Calculated properties

Crystal, Space group, Case, Theory, Remark, Overall reaction energy per removed atom [eV]
ZnF2(110) with an extra ZnF2 formula unit, -, "reaction Zn* + 2 F* + 2 H(Me2amd)(g) → Zn(Me2amd)2(g) + 2 HF(g) (Me2amd = N,N'-dimethylacetamidinate) at the added Zn atom (originally bonded to 5 F), simulation cell with a 1.65 nm² cross-section parallel to the surface", rev-vdW-DF2//r2SCAN+rVV10, r2SCAN+rVV10 missed its lab check on which materials etch, 1.84
bulk SnF4, I4/mmm, etch reaction SnF4(s) + 4 NH3(g) → Sn(NH2)4(g) + 4 HF(g), ωB97M-V//r2SCAN+rVV10, only r2SCAN+rVV10 has a lab check's verdict, 3.99
"(-111) crystal plane of beta-phase ZrF4, as a surface", -, "reaction Zr* + 4 F* + 4 Ga(NMe2)3(g) → Zr vacancy + Zr(NMe2)4(g) + 4 GaF(NMe2)2(g) at a top Zr atom (originally bonded to 6 F), simulation cell with a 1.80 nm² cross-section parallel to the surface", RPBE//r2SCAN+rVV10, r2SCAN+rVV10 missed its lab check on which materials etch, 2.21
m-HfO2(-111) fluorinated to 18.3 F per nm², -, "reaction Hf* + 4 F* + 4 HBr(g) → Hf vacancy + HfBr4(g) + 4 HF(g) at a top Hf atom (originally bonded to 6 F; already out on the surface, 6.3 Å from its lattice site), rebuilt surface, 1.31 nm² simulation cell", HSE06-D3(BJ)//r2SCAN+rVV10, "r2SCAN+rVV10 missed its lab check on which materials etch; the surface has many rebuilt forms, and lower ones may exist; the surface is metastable, as it has a lower form", 2.87
bulk SrF2 crystal, Fm-3m, etch reaction SrF2(s) + en(g) → SrF2(en)(g) (en = ethylenediamine), rev-vdW-DF2//r2SCAN+rVV10, only r2SCAN+rVV10 has a lab check's verdict, 2.85
bulk CuI, F-43m, etch reaction CuI(s) + 2 pyridine(g) → CuI(py)2(g) (py = pyridine), rev-vdW-DF2//r2SCAN+rVV10, only r2SCAN+rVV10 has a lab check's verdict, -0.05
"chlorinated monoclinic HfO2(-111), with 9.2 Cl per nm²", -, "reaction Hf* + 4 Cl* + 2 H2O(g) → Hf vacancy + HfCl2(OH)2(g) + 2 HCl(g) at a top Hf atom (originally bonded to 4 O and 3 Cl), 1.31 nm² cell", r2SCAN+rVV10, this method missed its lab check on which materials etch; includes the strain of a crowded layer; may include a rearrangement of the surface, 2.07
GaF3(01-12) at its fivefold site, -, "reaction Ga* + 3 F* + 2 HBr(g) → Ga vacancy + GaFBr2(g) + 2 HF(g) at a top Ga atom (originally bonded to 5 F), simulation cell with a 2.01 nm² cross-section parallel to the surface", ωB97M-V//r2SCAN+rVV10, r2SCAN+rVV10 missed its lab check on which materials etch, 3.45